First-principles data

## an O vacancy with added H and F near the interface of GeO2 on Ge(001), 0.4 Å into the amorphous GeO2 from interface 1
HISS results
remark: one site in one model; not checked against measurements
energy released on binding free H and F atoms, with the system held at charge +2 throughout: 7.66 eV
energy released on binding free H and F atoms, with the system held at charge +1 throughout: 6.33 eV
energy released on binding free H and F atoms, with the system held at charge 0 throughout: 7.08 eV
binding energy (positive if bound) relative to a free H atom and a free F atom (Fermi level at the VBM of Ge): 7.38 eV
binding energy (positive if bound) relative to a free H atom and a free F atom (Fermi level at mid-gap of Ge): 7.08 eV
binding energy (positive if bound) relative to a free H atom and a free F atom (Fermi level at the CBM of Ge): 7.08 eV